Calculated properties

aluminum nitride (AlN) (#216), tensile loading in the [110] direction, uniaxial stress state / r2SCAN / elastic strain energy per atom under a tensile strain of 1% 1.1 meV atom⁻¹ / elastic strain energy per atom under a tensile strain of 2.5% 6.5 meV atom⁻¹ / elastic strain energy per atom under a tensile strain of 5% 24.6 meV atom⁻¹ / elastic strain energy per atom under a tensile strain of 7.5% 52.2 meV atom⁻¹ / elastic strain energy per atom under a tensile strain of 10% 87.2 meV atom⁻¹ / elastic strain energy per atom under a tensile strain of 12.5% 127.7 meV atom⁻¹
ZnO (P63mc), wurtzite structure, in tension along [10-11], other stresses relaxed / r2SCAN / elastic strain energy per atom under a tensile strain of 15% 95.3 meV atom⁻¹ / elastic strain energy per atom under a tensile strain of 17.5% 128.3 meV atom⁻¹ / elastic strain energy per atom under a tensile strain of 18.8% 145.8 meV atom⁻¹ / elastic strain energy per atom under a tensile strain of 20% 163.6 meV atom⁻¹ / elastic strain energy per atom under a tensile strain of 20.6% 172.3 meV atom⁻¹
PtCoO2 (R-3m), delafossite structure, in shear on (0001) along [01-10], other stresses relaxed / r2SCAN / stored elastic energy under 21% shear deformation 127.7 meV atom⁻¹ / stored elastic energy under 24.5% shear deformation 177.1 meV atom⁻¹ / stored elastic energy under 28% shear deformation 235.6 meV atom⁻¹ / stored elastic energy under 31.5% shear deformation 303.4 meV atom⁻¹ / stored elastic energy under 35% shear deformation 379.6 meV atom⁻¹ / stored elastic energy under 36.8% shear deformation 419.3 meV atom⁻¹
lithium fluoride (LiF) (#225), tensile loading in the [111] direction, uniaxial stress state / r2SCAN (remark: past the first instability in r2SCAN) / elastic strain energy per atom under a tensile strain of 17.5% 105.5 meV atom⁻¹ / elastic strain energy per atom under a tensile strain of 20% 135.5 meV atom⁻¹ / elastic strain energy per atom under a tensile strain of 22.5% 168.3 meV atom⁻¹ / elastic strain energy per atom under a tensile strain of 25% 203.8 meV atom⁻¹ / elastic strain energy per atom under a tensile strain of 27.5% 241.9 meV atom⁻¹ / elastic strain energy per atom under a tensile strain of 30% 282.2 meV atom⁻¹
IrO2 (P42/mnm), rutile-type structure, in tension along [001], other stresses relaxed / r2SCAN (remark: run without spin, though a magnetic state lies lower at the highest stress) / elastic strain energy per atom under a tensile strain of 1% 1.8 meV atom⁻¹ / elastic strain energy per atom under a tensile strain of 2.5% 10.9 meV atom⁻¹ / elastic strain energy per atom under a tensile strain of 5% 43.5 meV atom⁻¹ / elastic strain energy per atom under a tensile strain of 7.5% 96.3 meV atom⁻¹ / elastic strain energy per atom under a tensile strain of 10% 167.2 meV atom⁻¹ / elastic strain energy per atom under a tensile strain of 12.5% 253.2 meV atom⁻¹